Computed values

* cuprite (Cu2O), migration of the Sn interstitial, path: the lowest for long-range travel, charge +2: r²SCAN (remark: not checked against measurements) migration barrier 0.52 eV
* quartz (SiO2) in #154, (v_O + v_O) complex, charge -1, spin 1/2, about C2 symmetry, nucleus: O with 2 Si at 1.62 Å, 6.03 Å from the atom with the most spin, mean of 2 alike: r2SCAN on HSE06 geometries (remark: in a test radical the isotropic part was over 25% off the all-electron value) isotropic ¹⁷O HFCC -4.90 MHz, uniaxial hyperfine constant b of the oxygen-17 nucleus (A∥ = a + 2b) -0.16 MHz
* amorphous InGaZnO4 (cooled at 3 K/ps), In atom (neighbours O at 2.04, 2.09, 2.11, 2.18 and 2.27 Å; nearest metal Ga at 2.84 Å), defect-free, quenched sample 1: r2SCAN ΔSCF (remark: not checked against measurements; a learned potential made the glass) In 3d binding energy relative to the average for indium in the defect-free film 0.20 eV
* polar orthorhombic (Pca21) Hf0.5Zr0.5O2 with Ga on 6.25% of the cation sites and compensating vacancies on 1.56% of the O sites, stress-free, one quasi-random Hf15Zr15Ga2O63 cell, uniform polarization reversal with the polar and spacer layers swapping roles: r2SCAN+rVV10 (remark: not checked against measurements) ΔEsw (switching barrier) 43.3 meV per formula unit, end-point energy difference of the switching path (final minus initial) at fixed dopant arrangement 21.9 meV per formula unit, spontaneous polarization Ps (half the switched charge along c) 45.0 μC/cm2
* gaseous V(vinyl)Cl3, name: trichloro(vinyl)vanadium: ωB97X-D3(BJ) Hirshfeld atomic charge of V 0.37 e, vinyl ligand charge (Hirshfeld) -0.02 e, minimum Hirshfeld charge on a single Cl atom -0.13 e, highest net charge on an individual chlorine atom from Hirshfeld population analysis -0.11 e, Hirshfeld spin population on the V atom 0.97, Hirshfeld spin population of the vinyl group -0.02
* the gas-phase dissociation RuF2(NH2)⁻ → RuF2 + NH2⁻: ωB97M-V//ωB97X-D3(BJ) (remark: not checked against measurements) 0 K dissociation energy 3.48 eV
* Si-doped rutile TiO2 (1 Si replacing Ti in 8 formula units), (110) epitaxial film at a biaxial misfit strain of -2%, C2/m phase: GGA-PBEsol (remark: not checked against measurements; for one orientation of the dopants) computed band gap Eg 1.90 eV
* Zn_Al in Al3Ti(110) (Al termination, depth 4.0 Å): RPBE on rescaled rev-vdW-DF2 geometries (remark: the same calculation in rev-vdW-DF2 missed its lab check on pure metals) substitutional energy of Zn at the Al site (μ_Zn and μ_Al from the pure solids) 0.55 eV
* Al in Fm-3m, Ru-N pair (Ru on Al's site and interstitial N), 108-site supercell, 4.29 Å apart, sharing 1 host neighbour, N beside 4 Al: r²SCAN (remark: not checked against measurements; may not be converged with the k-mesh) binding energy (positive for attraction) 0.037 eV
* bare Co(0001) surface relative to amorphous SiO2 with 4.1 OH nm⁻², initial uptake of WCl5 with no inhibitor, gas-phase precursor at a pressure of 10 Pa: transition-state theory on r2SCAN+rVV10 (no better than guessing on published processes) (remark: this method missed its lab check on sticking probabilities; first steps on ideal surfaces, not a film's selectivity; one patch of a glass that a learned potential made; the slab has a lower form; this approach missed its lab check on selectivity; uptake on Co(0001) may be too high) log10 of the relative uptake rate on Co(0001) versus SiO2 at 250 °C 0.1, log10 of the relative uptake rate on Co(0001) versus SiO2 at 400 °C 0.7, log10 of the relative uptake rate on Co(0001) versus SiO2 at 550 °C 1.2
* one Ni atom on a free-standing trigonal-prismatic (1H) MoS2 monolayer with two adjacent S top-bottom pairs missing, adsorption site, 77-atom periodic sheet: r2SCAN+rVV10 energy of the highest occupied state referenced to the atom-side vacuum level -5.76 eV, E_LUMO − E_vac (atom side) -5.08 eV
* a-In–Ga–Zn–O with cation ratio In:Ga:Zn = 3:1:1, O atom (bonded to 1 In, 1 Ga and 1 Zn; 3.88 Å from the defect) at an O vacancy (charge +2; the missing O was bonded to 2 In and 2 Zn; nearest metals Zn at 2.2 Å, Zn at 2.7 Å, In at 2.9 Å, Ga at 3.1 Å and Ga at 3.1 Å): HSE06 on r2SCAN geometries (remark: such values missed their lab check; a learned potential made the glass; the sign means little, as η is near 1) NQCC C_Q for ¹⁷O -3.65 MHz
* dissociation of ReBr2 into ReBr and Br in the gas phase: r2SCAN-D4//ωB97X-D3(BJ) (remark: not checked against measurements; a ground state's spin is unsure) bond strength (BDE, 0 K) 4.16 eV
* monoclinic HfO2 in #14, Rh_Hf defect, total magnetic moment 1 μB for q = -2 and 0 μB for q = -3, metastable configuration at q = -2: r²SCAN (remark: this method missed its lab check) transition level ε(3-/2-) measured from the VBM 3.33 eV, transition level ε(3-/2-) measured down from the CBM 1.25 eV
* non-crystalline In-Zn oxide of metal composition In:Zn = 1:1, In atom (bonded to 4 O; to 6 O without the defect; 2.56 Å from the defect) at an O vacancy (charge +2; the missing O was bonded to 3 In and 1 Zn; nearest metals In at 2.1 Å, Zn at 2.5 Å, In at 2.6 Å, In at 2.6 Å and In at 3.5 Å): r²SCAN (remark: not checked against measurements; a learned potential made the glass; includes a lasting rearrangement of the glass; without the cell's charged background, about 0.2 eV higher per unit of positive charge; with the core hole its sign may differ) In 1s binding energy shift in the initial-state approximation, relative to the In mean in the pristine film 0.08 eV, initial-state ΔBE(In 1s) vs. the same atom without the defect 0.13 eV
* amorphous Si3N4 with 4.3 NH2 and 4.3 NH per nm², reaction CH3O3S* + H* → MeSO3H at a full inhibitor layer of methanesulfonic acid (bound by MeSO3H + NH2* → CH3SO3* + NH3; 3.4 per nm²), 1.16 nm² cell: transition-state theory on ωB97M-V//r2SCAN+rVV10 (remark: r2SCAN+rVV10 missed its lab check on layers' densities and losses; its edge-sharing tetrahedra may be unusually reactive; one patch of a glass that a learned potential made; the slab has a lower form) Arrhenius-form activation energy for release of the gaseous product from the surface at 250 °C 1.12 eV, log10 k_des (k_des in s⁻¹) for the gaseous product at 250 °C 6.5